Calculated properties

Within M11-L, IrB (Cmcm) (+3% biaxial strain in the (010) plane) is found to have a mean density of states in a window of roughly ±0.2 eV centred on E_F of 0.087 states/eV per atom.
Pt (R-3m, rhombohedral) (-1% biaxial strain parallel to (0001)) was studied in MS2, where its mean density of states in a window of roughly ±0.2 eV centred on E_F equals 1.608 states/eV per atom and its mean Fermi speed equals 4.073 10⁵ m/s.